(010) TiZrTe$_3$ surface in P2$_1$/m, no. 11, 9.5 Å thick layer
functional: PBEsol
surface energy per unit area: 0.75 J/m2

AuAl8 in I4/mmm, (110) surface, 12.0 Å film
functional: GAM
surface energy per unit area: 1.89 J/m2

(11$\bar{2}$0) ordered Mg$_{0.25}$Zn$_{0.75}$Te surface in P3m1, no. 156, 6.5 Å thick layer
functional: r2SCAN
surface energy per unit area: 0.30 J/m2

(101) Ta$_2$La$_2$O$_5$Se$_2$ surface in I4/mmm, no. 139, 12.0 Å thick layer
functional: MACE-MPA-0 (machine-learned potential)
surface energy per unit area: 0.71 J/m2

(100) Mo$_2$Nb$_6$Ta surface in C2/m, no. 12, 19.5 Å thick layer
functional: SevenNet-0 (machine-learned potential)
surface energy per unit area: 2.72 J/m2

(10$\bar{1}$1) RhRu$_4$ surface in P$\bar{3}$m1, no. 164, 9.3 Å thick layer
functional: MACE-MPA-0 (machine-learned potential)
surface energy per unit area: 2.95 J/m2

(010) PbK$_2$SSe surface in P2$_1$/m, no. 11, 10.8 Å thick layer
functional: optB88-vdW
remark: doubtful: it includes the strain energy of another functional's geometry
surface energy per unit area: 0.37 J/m2

(100) RhCa$_2$ surface in I4/mcm, no. 140, 10.4 Å thick layer
functional: HSE06
remark: doubtful: it includes the strain energy of another functional's geometry
surface energy per unit area: 0.48 J/m2

Ag6Cu in R-3m, (11-20) surface, 7.1 Å film
functional: HISS
remark: doubtful: it includes the strain energy of another functional's geometry
surface energy per unit area: 0.95 J/m2

(11$\bar{2}$0) Ni$_2$BaGe surface in R$\bar{3}$m, no. 166, 4.1 Å thick layer
functional: r2SCAN+rVV10
surface energy per unit area: 1.19 J/m2

(110) Mn$_5$MoV$_4$ surface in P4/mmm, no. 123, 6.0 Å thick layer
functional: r2SCAN
remark: doubtful: the cells may be in different spin or electronic states, so their differences needn't come from the stated change
surface energy per unit area: 2.24 J/m2

(101) TiHf$_2$Si$_2$ surface in P4/mbm, no. 127, 11.3 Å thick layer
functional: r2SCAN
surface energy per unit area: 2.49 J/m2